Calculated properties

When NiAs-type platinum monobismuthide is calculated with r2SCAN (remark: not checked against measurements), the Pt-s fraction of the projected DOS at the Fermi energy is 3 %, the percentage Pt p character of the projected density of states at the Fermi level is 3 %, the Pt-d fraction of the projected DOS at the Fermi energy is 38 %, the Bi-s fraction of the projected DOS at the Fermi energy is 5 % and the percentage Bi p character of the projected density of states at the Fermi level is 50 %.

We ran r2SCAN on FeSi-type PtAl (remark: not checked against measurements) and found that its Al-s fraction of the projected DOS at the Fermi energy is 7 %, its percentage Al p character of the projected density of states at the Fermi level is 45 %, its Al-d fraction of the projected DOS at the Fermi energy is 1 %, its Pt-s fraction of the projected DOS at the Fermi energy is 5 %, its percentage Pt p character of the projected density of states at the Fermi level is 5 % and its Pt-d fraction of the projected DOS at the Fermi energy is 38 %.

When rock-salt hafnium mononitride (Fm-3m) is calculated with r2SCAN (remark: not checked against measurements), the Hf-s fraction of the projected DOS at the Fermi energy is 2 %, the Hf-d fraction of the projected DOS at the Fermi energy is 79 %, the N-s fraction of the projected DOS at the Fermi energy is 1 % and the percentage N p character of the projected density of states at the Fermi level is 18 %.

We ran r2SCAN on MgPd5P (P4/mmm) (remark: not checked against measurements) and found that its Mg-s fraction of the projected DOS at the Fermi energy is 10 %, its percentage Mg p character of the projected density of states at the Fermi level is 1 %, its Pd-s fraction of the projected DOS at the Fermi energy is 14 %, its percentage Pd p character of the projected density of states at the Fermi level is 9 %, its Pd-d fraction of the projected DOS at the Fermi energy is 46 % and its P-s fraction of the projected DOS at the Fermi energy is 2 %.

When Heusler LiAg2In (Fm-3m) is calculated with r2SCAN (remark: not checked against measurements), the percentage In p character of the projected density of states at the Fermi level is 59 %.

We ran r2SCAN on PtAg3 (Pm-3m) (remark: not checked against measurements) and found that its Pt-s fraction of the projected DOS at the Fermi energy is 6 %, its percentage Pt p character of the projected density of states at the Fermi level is 5 %, its Pt-d fraction of the projected DOS at the Fermi energy is 19 %, its Ag-s fraction of the projected DOS at the Fermi energy is 43 %, its percentage Ag p character of the projected density of states at the Fermi level is 9 % and its Ag-d fraction of the projected DOS at the Fermi energy is 19 %.

We ran r2SCAN on C54 titanium disilicide (Fddd) (a < b < c) (remark: not checked against measurements) and found that its percentage Ti p character of the projected density of states at the Fermi level is 1 %, its Ti-d fraction of the projected DOS at the Fermi energy is 70 %, its Si-s fraction of the projected DOS at the Fermi energy is 3 %, its percentage Si p character of the projected density of states at the Fermi level is 23 % and its Si-d fraction of the projected DOS at the Fermi energy is 3 %.

When fluorite-type cobalt disilicide (Fm-3m) is calculated with r2SCAN (remark: not checked against measurements), the Co-s fraction of the projected DOS at the Fermi energy is 1 %, the percentage Co p character of the projected density of states at the Fermi level is 7 %, the Co-d fraction of the projected DOS at the Fermi energy is 44 %, the Si-s fraction of the projected DOS at the Fermi energy is 4 %, the percentage Si p character of the projected density of states at the Fermi level is 43 % and the Si-d fraction of the projected DOS at the Fermi energy is 2 %.

We ran r2SCAN on L21 Pd2ZrAl (remark: not checked against measurements; the lattice has imaginary phonons at 295 K in one or more functionals) and found that its Pd-d fraction of the projected DOS at the Fermi energy is 33 %.

When PdAl (P2_13) is calculated with r2SCAN (remark: not checked against measurements), the Al-s fraction of the projected DOS at the Fermi energy is 10 %, the percentage Al p character of the projected density of states at the Fermi level is 50 %, the Al-d fraction of the projected DOS at the Fermi energy is 1 %, the Pd-s fraction of the projected DOS at the Fermi energy is 4 %, the percentage Pd p character of the projected density of states at the Fermi level is 5 % and the Pd-d fraction of the projected DOS at the Fermi energy is 31 %.

When LuPdAl (P-62m) is calculated with r2SCAN (remark: not checked against measurements; the lattice has imaginary phonons at 295 K in one or more functionals), the Lu-s fraction of the projected DOS at the Fermi energy is 4 %, the percentage Lu p character of the projected density of states at the Fermi level is 2 %, the Lu-d fraction of the projected DOS at the Fermi energy is 42 %, the Pd-s fraction of the projected DOS at the Fermi energy is 2 %, the percentage Pd p character of the projected density of states at the Fermi level is 4 % and the Pd-d fraction of the projected DOS at the Fermi energy is 12 %.

We ran r2SCAN on LuOs2 (P63/mmc) (remark: not checked against measurements) and found that its Lu-s fraction of the projected DOS at the Fermi energy is 2 %, its Lu-d fraction of the projected DOS at the Fermi energy is 14 %, its Os-s fraction of the projected DOS at the Fermi energy is 2 %, its percentage Os p character of the projected density of states at the Fermi level is 3 % and its Os-d fraction of the projected DOS at the Fermi energy is 79 %.

We ran r2SCAN on Heusler Pd2HfAl (Fm-3m) (remark: not checked against measurements; the lattice has imaginary phonons at 295 K in one or more functionals) and found that its Hf-s fraction of the projected DOS at the Fermi energy is 1 %, its percentage Hf p character of the projected density of states at the Fermi level is 1 %, its Hf-d fraction of the projected DOS at the Fermi energy is 40 %, its Al-s fraction of the projected DOS at the Fermi energy is 1 %, its percentage Al p character of the projected density of states at the Fermi level is 18 % and its Pd-s fraction of the projected DOS at the Fermi energy is 5 %.

When NiAs-type nickel bismuthide is calculated with r2SCAN (remark: not checked against measurements), the Ni-s fraction of the projected DOS at the Fermi energy is 3 %, the percentage Ni p character of the projected density of states at the Fermi level is 2 %, the Ni-d fraction of the projected DOS at the Fermi energy is 59 %, the Bi-s fraction of the projected DOS at the Fermi energy is 5 % and the percentage Bi p character of the projected density of states at the Fermi level is 31 %.

When NaTl-type LiZn is calculated with r2SCAN (remark: not checked against measurements), the Li-s fraction of the projected DOS at the Fermi energy is 23 %, the percentage Li p character of the projected density of states at the Fermi level is 18 %, the Zn-s fraction of the projected DOS at the Fermi energy is 14 %, the percentage Zn p character of the projected density of states at the Fermi level is 44 % and the Zn-d fraction of the projected DOS at the Fermi energy is 1 %.

When LaOs2Si2 (I4/mmm) is calculated with r2SCAN (remark: not checked against measurements), the Os-d fraction of the projected DOS at the Fermi energy is 48 %, the Si-s fraction of the projected DOS at the Fermi energy is 3 %, the percentage Si p character of the projected density of states at the Fermi level is 16 % and the Si-d fraction of the projected DOS at the Fermi energy is 1 %.

When Au3In (Pmmn) (with the a axis shorter than b) is calculated with r2SCAN (remark: not checked against measurements), the Au-s fraction of the projected DOS at the Fermi energy is 22 %, the percentage Au p character of the projected density of states at the Fermi level is 10 %, the Au-d fraction of the projected DOS at the Fermi energy is 24 %, the In-s fraction of the projected DOS at the Fermi energy is 12 % and the percentage In p character of the projected density of states at the Fermi level is 31 %.

We ran r2SCAN on ThCr2Si2-type YIr2Si2 (remark: not checked against measurements) and found that its Y-s fraction of the projected DOS at the Fermi energy is 2 %, its percentage Y p character of the projected density of states at the Fermi level is 1 %, its Y-d fraction of the projected DOS at the Fermi energy is 32 %, its Si-s fraction of the projected DOS at the Fermi energy is 2 %, its percentage Si p character of the projected density of states at the Fermi level is 21 % and its Si-d fraction of the projected DOS at the Fermi energy is 2 %.

When LuPdIn (P-62m) is calculated with r2SCAN (remark: not checked against measurements), the In-s fraction of the projected DOS at the Fermi energy is 2 % and the percentage In p character of the projected density of states at the Fermi level is 33 %.

We ran r2SCAN on B2 IrAl (Pm-3m) (remark: not checked against measurements) and found that its Ir-s fraction of the projected DOS at the Fermi energy is 3 %, its percentage Ir p character of the projected density of states at the Fermi level is 4 %, its Ir-d fraction of the projected DOS at the Fermi energy is 75 % and its percentage Al p character of the projected density of states at the Fermi level is 17 %.

When L10 PdCd is calculated with r2SCAN (remark: not checked against measurements), the Pd-s fraction of the projected DOS at the Fermi energy is 20 %, the percentage Pd p character of the projected density of states at the Fermi level is 15 %, the Pd-d fraction of the projected DOS at the Fermi energy is 31 %, the Cd-s fraction of the projected DOS at the Fermi energy is 16 %, the percentage Cd p character of the projected density of states at the Fermi level is 17 % and the Cd-d fraction of the projected DOS at the Fermi energy is 2 %.

We ran r2SCAN on Rh2Si (Pnma) (remark: not checked against measurements) and found that its Si-s fraction of the projected DOS at the Fermi energy is 1 %, its percentage Si p character of the projected density of states at the Fermi level is 6 %, its Rh-s fraction of the projected DOS at the Fermi energy is 2 %, its percentage Rh p character of the projected density of states at the Fermi level is 1 % and its Rh-d fraction of the projected DOS at the Fermi energy is 89 %.

We ran r2SCAN on ZrBe2 (P6/mmm) (remark: not checked against measurements; the lattice has imaginary phonons at 295 K in one or more functionals) and found that its Zr-s fraction of the projected DOS at the Fermi energy is 1 %, its percentage Zr p character of the projected density of states at the Fermi level is 3 %, its Zr-d fraction of the projected DOS at the Fermi energy is 72 %, its Be-s fraction of the projected DOS at the Fermi energy is 2 % and its percentage Be p character of the projected density of states at the Fermi level is 21 %.

When AuCu3-type lanthanum tristannide is calculated with r2SCAN (remark: not checked against measurements; the lattice has imaginary phonons at 295 K in one or more functionals), the La-s fraction of the projected DOS at the Fermi energy is 1 %, the percentage La p character of the projected density of states at the Fermi level is 1 %, the La-d fraction of the projected DOS at the Fermi energy is 18 %, the lanthanum f character at the Fermi level (normalized to the summed PDOS) is 9 %, the Sn-s fraction of the projected DOS at the Fermi energy is 10 % and the percentage Sn p character of the projected density of states at the Fermi level is 59 %.

We ran r2SCAN on SrPt3Al2 (P6/mmm) (remark: not checked against measurements; the lattice has imaginary phonons at 295 K in one or more functionals) and found that its Sr-s fraction of the projected DOS at the Fermi energy is 2 %, its percentage Sr p character of the projected density of states at the Fermi level is 1 %, its Sr-d fraction of the projected DOS at the Fermi energy is 6 %, its Pt-s fraction of the projected DOS at the Fermi energy is 10 %, its percentage Pt p character of the projected density of states at the Fermi level is 11 % and its Pt-d fraction of the projected DOS at the Fermi energy is 26 %.

When Sc3MgRu2 (P4/mmm) is calculated with r2SCAN (remark: not checked against measurements), the percentage Ru p character of the projected density of states at the Fermi level is 6 % and the Ru-d fraction of the projected DOS at the Fermi energy is 15 %.

We ran r2SCAN on Ti3B4 (Immm) (remark: not checked against measurements) and found that its Ti-s fraction of the projected DOS at the Fermi energy is 2 %, its percentage Ti p character of the projected density of states at the Fermi level is 1 %, its Ti-d fraction of the projected DOS at the Fermi energy is 85 %, its B-s fraction of the projected DOS at the Fermi energy is 1 % and its percentage B p character of the projected density of states at the Fermi level is 12 %.

When CaPd5 (P6/mmm) is calculated with r2SCAN (remark: not checked against measurements), the Ca-s fraction of the projected DOS at the Fermi energy is 1 %, the Ca-d fraction of the projected DOS at the Fermi energy is 1 %, the Pd-s fraction of the projected DOS at the Fermi energy is 9 %, the percentage Pd p character of the projected density of states at the Fermi level is 2 % and the Pd-d fraction of the projected DOS at the Fermi energy is 87 %.

We ran r2SCAN on W2CoB2 (Immm) (remark: not checked against measurements) and found that its W-s fraction of the projected DOS at the Fermi energy is 1 %, its percentage W p character of the projected density of states at the Fermi level is 1 %, its W-d fraction of the projected DOS at the Fermi energy is 44 %, its Co-d fraction of the projected DOS at the Fermi energy is 45 %, its B-s fraction of the projected DOS at the Fermi energy is 1 % and its percentage B p character of the projected density of states at the Fermi level is 8 %.

When MgZn2-type Cu2Cd is calculated with r2SCAN (remark: not checked against measurements), the Cu-s fraction of the projected DOS at the Fermi energy is 20 %, the percentage Cu p character of the projected density of states at the Fermi level is 28 %, the Cu-d fraction of the projected DOS at the Fermi energy is 23 %, the Cd-s fraction of the projected DOS at the Fermi energy is 10 %, the percentage Cd p character of the projected density of states at the Fermi level is 18 % and the Cd-d fraction of the projected DOS at the Fermi energy is 1 %.

When CsCl-type PdBe is calculated with r2SCAN (remark: not checked against measurements; the lattice has imaginary phonons at 295 K in one or more functionals), the Pd-s fraction of the projected DOS at the Fermi energy is 28 %, the percentage Pd p character of the projected density of states at the Fermi level is 5 %, the Pd-d fraction of the projected DOS at the Fermi energy is 49 %, the Be-s fraction of the projected DOS at the Fermi energy is 4 % and the percentage Be p character of the projected density of states at the Fermi level is 14 %.

We ran r2SCAN on Ti2InC (P6_3/mmc) (remark: not checked against measurements) and found that its percentage C p character of the projected density of states at the Fermi level is 2 %.